Q: What does r2SCAN meta-GGA give for the nitrogen-on-oxygen substitutional defect in amorphous indium-gallium-zinc oxide (In:Ga:Zn molar ratio of 4:2:3) (charge +1, as N bonded to an O, with O bonded to Zn at 2.11 Å, In at 2.13 Å, and N bonded to Zn at 2.04 Å, In at 2.12 Å, In at 2.26 Å) (remark: a learned potential made the glass)?
A: The d(O–N) is 1.556 Å, the highest harmonic LVM wavenumber of the defect in a rigid host is 700 cm⁻¹, the q$_{Bader}$ of that O is -0.89 e and the q$_{Bader}$ of that N is -0.85 e.

Q: What does r2SCAN meta-GGA give for N occupying the oxygen site in a-InGaZnO$_{4}$ (charge +1, as N bonded to an O, with O bonded to In at 2.15 Å, In at 2.24 Å, and N bonded to Ga at 1.92 Å, Ga at 1.94 Å, Zn at 2.03 Å) (remark: a learned potential made the glass)?
A: The d(O–N) is 1.496 Å, the highest harmonic LVM wavenumber of the defect in a rigid host is 843 cm⁻¹, the q$_{Bader}$ of that O is -0.83 e and the q$_{Bader}$ of that N is -0.97 e.